Calculated properties

Q: What does DFT-HSE06 give for Cd$_7$ZnSeTe$_7$ [#8]?
A: The calculated widest band gap in the vicinity of the Fermi level is 1.245 eV and the calculated E$_{gap}$ (HOMO-LUMO) is 1.245 eV.